Formula, Symmetry, Method, Width of the hyperbolic region [eV], ⟨ε2^inter⟩ (800–2500 nm)
TiNbS4, P2/m, r2SCAN+rVV10, 0.25, 7.3
Ca2Pt4GeSi3, P-4m2, DFT (r2SCAN), 0.17, 42
Ca3Pt3In, Cmcm, DFT (r2SCAN), 0.00, 33
Ba2Hg3Sn, Cm, DFT (r2SCAN), 0.00, 27